First-principles data

1. RbInVCl6 [P-31c]: r2SCAN+U+rVV10 shortest V–Cl bond length 2.49 Å, shortest In–Cl bond length 2.53 Å, shortest Rb–Cl bond length 3.23 Å
2. RbCdUBr6 [P-31c]: r2SCAN+U shortest Cd–Br bond length 2.80 Å, shortest U–Br bond length 2.93 Å, shortest Rb–Br bond length 3.45 Å
3. tetragonal Ti₃AuIn₂ [No. 123]: DFT (r2SCAN) shortest Ti–Au bond length 2.84 Å, first-neighbor distance r(In–In) 2.97 Å, first-neighbor distance r(Ti–Ti) 2.97 Å
4. monoclinic La₂PdPtO₆ [No. 12]: DFT (r2SCAN) shortest Pd–O bond length 2.02 Å, shortest Pt–O bond length 2.02 Å, shortest La–O bond length 2.36 Å
5. tetragonal La₆Rh₄Pd [No. 121]: DFT (r2SCAN) shortest La–Pd bond length 2.91 Å, shortest La–Rh bond length 2.94 Å
6. cubic YbCu₃Fe₄O₁₂ [No. 204]: r2SCAN+U shortest Cu–O bond length 1.87 Å, shortest Fe–O bond length 1.99 Å, shortest Yb–O bond length 2.57 Å
7. CuTa2O6 [P-1]: DFT (r2SCAN) shortest Ta–O bond length 1.80 Å, shortest Cu–O bond length 1.94 Å
8. tetragonal TaNb₂Si₂ [No. 127]: DFT (r2SCAN) first-neighbor distance r(Si–Si) 2.42 Å, shortest Nb–Si bond length 2.58 Å, shortest Ta–Si bond length 2.64 Å
9. orthorhombic Sr₂BiGaS₅ [No. 36]: r2SCAN+rVV10 shortest Ga–S bond length 2.23 Å, shortest Bi–S bond length 2.60 Å, shortest Sr–S bond length 2.99 Å
10. Cs4BeSb2 [R-3m]: r2SCAN+rVV10 shortest Be–Sb bond length 2.27 Å, shortest Cs–Be bond length 3.79 Å, shortest Cs–Sb bond length 3.81 Å
11. Mg4InSn [P4/mmm]: DFT (r2SCAN) shortest Mg–In bond length 2.93 Å, shortest Mg–Sn bond length 2.94 Å
12. hexagonal Ti₆MnSn₂ [No. 189]: DFT (r2SCAN) shortest Ti–Mn bond length 2.44 Å, shortest Ti–Sn bond length 2.88 Å
13. monoclinic Zr₄W₂C₃P₃ [No. 15]: DFT (r2SCAN) shortest W–C bond length 2.14 Å, shortest Zr–C bond length 2.32 Å, shortest W–P bond length 2.57 Å
14. MgRhZn2 [I4/mmm]: DFT (r2SCAN) shortest Mg–Rh bond length 2.65 Å, first-neighbor distance r(Zn–Zn) 2.65 Å
15. monoclinic RbGdSiSe₄ [No. 4]: r2SCAN+rVV10 shortest Si–Se bond length 2.24 Å, shortest Gd–Se bond length 2.92 Å, shortest Rb–Se bond length 3.40 Å
16. tetragonal BaPd₂SnSb [No. 129]: DFT (r2SCAN) shortest Pd–Sb bond length 2.72 Å, shortest Pd–Sn bond length 2.74 Å, shortest Ba–Pd bond length 3.56 Å